{"compound": "O at the Σ3 (112)[1-10] symmetric tilt grain boundary in fcc Cu", "system": "1.6 solute atoms per nm²", "method": "r2SCAN", "remark": "this method missed its lab check", "segregation energy at the most favorable segregation site, referenced to the lowest-energy bulk Cu site (negative means segregation is favorable) [eV]": -0.76}